Computed values

According to HSE06 on r²SCAN geometries, an O atom (bonded to 3 In and 1 Ga; 3.70 Å from the defect) at interstitial H (charge +1; as a hydroxyl; nearest metals Zn at 2.5 Å, In at 2.6 Å, Ga at 2.9 Å, Zn at 2.9 Å and Zn at 3.1 Å) in a-InGaZnO4 obtained at a quenching rate of 3 K ps⁻¹ (remark: such values missed their lab check; a learned potential made the glass; includes a lasting rearrangement of the glass; the sign means little, as η is near 1) has a quadrupole coupling C_Q of ¹⁷O of -2.03 MHz.